DFT results

Task: estimate the B3LYP-D4/C-PCM with 12 explicit outer waters result for HfF3(H2O)5⁺ (aq) (spin singlet, dodecahedral coordination).
Answer: Hf–F bond length (avg.) 2.030 Å, average Hf–OH₂ bond length 2.306 Å, count of donated hydrogen bonds to outer-sphere water 8 and count of accepted hydrogen bonds from outer-sphere water 4